Crystal & Space group & Theory & Energy of formation [eV/atom] \\
\hline
Tb$_5$CoSb$_2$ & Pnma, orthorhombic & r2SCAN+rVV10 & -0.82 \\